Simulation summary

crystal	space group	case	theory	result
ilmenite-type zinc metastannate	R-3	under biaxial strain of +1% in the (0001) plane	rigid-ion Morse (force field)	energy relative to the unstrained cell 2.413 meV/atom; mean in-plane stress, positive in tension 3.402 GPa
Ga5P2As3	Imm2	[010] axis strained uniaxially by -1%	PBEsol	longest distance from Ga to its first shell of neighbours 2.441 Å; mean transverse strain 0.224 %
FeCo3 intermetallic	Pmm2	under biaxial strain of +0.5% in the (001) plane	rev-vdW-DF2	density of states within about 0.2 eV of the Fermi level 1.167 states/eV per atom; mean Fermi velocity 2.173 10⁵ m/s; spin polarisation near the Fermi level -51.68 %; largest spin moment on one atom 2.369 μB; energy relative to the unstrained cell 0.569 meV/atom; mean in-plane stress, positive in tension 1.564 GPa
magnesium cadmium oxide Mg3CdO4	Pm-3m	(110) in-plane biaxial strain of +2%, no out-of-plane cell relaxation	PBEsol	static permittivity 23.5